According to PBEsol + defect scattering theory, a lattice vacancy in cubic iridium (Ir) in Fm-3m has a dilute-limit defect resistivity per at.% of 4.36 μΩ cm per at.%. At the rev-vdW-DF2 level, the surface reaction CH3CH2CH3* → CH3CH2CH2* + H* on the Si-terminated IrSi(011) surface (axes b < a < c) shows a C–H distance in the transition state, breaking bond of 1.45 angstrom, a rigid-slab imaginary frequency at the first-order saddle point, given as a positive number of 1203 cm⁻¹, a Bader charge on the adsorbate in the transition state (net) of -0.27 e and an E_ZPE(TS) − E_ZPE(IS) of -0.13 eV. According to r2SCAN+rVV10, one Al atom on a substrate-free 1T-HfS2 single layer with an isolated S vacancy in the upper atomic plane of S (initial adsorption site, atom arriving from below) (remark: this method missed its lab check) has a height relative to the layer mid-plane (negative below) of -3.08 angstrom. According to PBE0-D3(BJ), the gas-phase reaction Hf(OtBu)4 → Hf(OH)(OtBu)3 + Me2C=CH2 (remark: not checked against measurements) has a one-step enthalpy of the transition state relative to the reactants at 298 K of 246.0 kJ/mol and a one-step entropy change on activation at 298 K and 1 bar of -20 J/(mol K). According to HISS, Ni on the Si site in zinc-blende silicon carbide (total magnetization (μB): 0 for q = +2, 1 for q = +1) (remark: this method missed its lab check) has a double donor level (+1/+2) above E_v of 0.10 eV and a double donor level (+1/+2) below E_c of 2.66 eV. According to r²SCAN, S on the O site in beta-gallium oxide in C2/m (energetically preferred configuration in each charge state) (remark: not checked against measurements) has a relaxation volume of the defect with charge 0 of 11.3 Å^3, a formation energy sensitivity to equibiaxial tensile strain in the (001) plane for the defect with charge 0, ∂E_form/∂ε of -117 meV/% and a strain coefficient of the formation energy for uniaxial stress along [100], tension positive, charge state q = 0 of -6 meV/%. At the PBEsol on r2SCAN+rVV10 geometries level, rutile-phase TiO2 with 4 substitutional Hf on the Ti sublattice per 8-formula-unit supercell (space group Cm, single quasi-random configuration, relaxed stress-free cell, referred to ideal rutile axes with a ≤ b) (remark: not checked against measurements) shows an avg. O Born effective charge (BEC, aa component) of -2.82 e, an average Z*_bb(O) of -2.82 e and an average c-axis Born charge of oxygen of -3.39 e. According to LAK + Landauer transport, Cu guest atoms at the symmetric (10-12)[1-210] tilt boundary of hcp Ru (taking the place of ruthenium atoms, 5.84 solute atoms per square nanometre) (remark: the same calculation in r2SCAN missed its lab check on pure metals' clean boundaries; may not be converged) has an added area-specific resistance vs. the undoped boundary of 0.035 fΩ m², an area-normalized resistance of 0.585 fΩ m², an electron reflection coefficient R (mean) of 50.6 % and an area-normalized Landauer conductance of 0.8641 ×10¹⁵ S/m².